First-principles data

compound, space group, system, functional, remark, result
TiMoC, #156, -, PBEsol, doubtful: the cell is unstable against strain in DFT, C11 422.1 GPa; C12 160.1 GPa; C13 122.8 GPa; C33 413.6 GPa; C44 4.45 GPa
SnSi, F-43m, -, GFN1-xTB (tight binding), -, elastic Debye temperature θD 257.2 K
FeCoMnNi(110) surface, #99, 4.1 Å thick layer, CHGNet 0.3.0 (machine-learned potential), -, surface formation energy 1.2 J/m²
ordered Sn0.5Ge0.25Si0.25, #160, "Ga(Sn) defect (next to 1 Si and 3 Sn), 1 in every 14 substituted", PET-OMat-S (machine-learned potential), -, ΔE_sub -0.3 eV
MoRu(11-20) surface, #187, 6.9 Å thick layer, PET-MAD-S 1.6 (machine-learned potential), -, surface formation energy 2.9 J/m²
Zn4SnSiO8, #216, "v(Zn)^{0} defect, supercell of 28 atoms", r2SCAN, -, net μ_spin per cell 2 Bohr magnetons; largest atomic spin magnetic moment 0.142 Bohr magnetons
tetragonal zirconium trialuminide, -, -, PBEsol, -, DOS within ~0.2 eV of EF 0.271 states/eV per atom
AuAlTe2, R3m, "(11-20) surface, 8.9 Å film", PBEsol, -, surface formation energy 0.1 J/m²